compound  case  theory  effective coordination number of Nd  mean bond length of Nd [Å]  effective coordination number of Hf  mean bond length of Hf [Å]  effective coordination number of O  mean bond length of O [Å]
Nd-doped antipolar orthorhombic Pbca HfO2 with 6.25% Nd on the cation sites and 1.56% charge-compensating O vacancies on the O sites  polar-phase (001) in-plane lattice, ε_∥ = 0%, this phase in its lowest-energy epitaxial orientation, single quasirandom Hf30Nd2O63 supercell  r2SCAN+rVV10  7.0  2.367  6.6  2.130  3.4  2.135